Computed values

At the BLYP level, orthorhombic Sb2Se3 in Pnma (remark: it relaxed far from the starting structure; the highest of several in any direction) shows a wavenumber of the LO mode at the zone centre of 220 cm-1.
At the BLYP level, orthorhombic Cs2ZnSn3Se8 in P212121, #19 (remark: it relaxed far from the starting structure) shows a formation enthalpy of -0.70 eV/atom.
At the B3LYP level, CdI2-type vanadium(II) chloride in P-3m1, #164 (remark: it relaxed far from the starting structure) shows a V spin moment of 2.52 Bohr magnetons.
At the PBE0 level, CdCl2-type nickel iodide in R-3m, #166 shows an atomic volume of 33.8 Å³/atom.